## Al-substituted Si3Ge (P-4m2, 3.12% of Ge atoms replaced, dopant density 3.8×10²⁰ cm⁻³), ordered alloy supercell, periodic charge-neutral doping, pristine r2SCAN lattice constants, SOC not included
LAK on r2SCAN geometries results
remark: the same calculation in HSE06 missed its lab check
hole optical mass: 0.353 m_0
unscreened plasma frequency: 1.21 eV